Simulation summary

DFT (r2SCAN) gives an In atom (with a share of the trapped electrons; neighbours O at 2.15, 2.15 and 2.22 Å; nearest metal Zn at 2.67 Å; 3.53 Å from the defect) at interstitial H (charge -1; as a hydroxyl; nearest metals Zn at 2.4 Å, In at 2.5 Å, Zn at 2.5 Å, Zn at 2.9 Å and Ga at 3.1 Å) in a-InGaZnO4 (low density, 4.75 g/cc) (remark: a learned potential made the glass; metals trap two of the electrons, and in HSE06 such forms are almost never as stable as charge +1) a ns(defect) − ns(no defect) within the same atom's sphere of 0.23.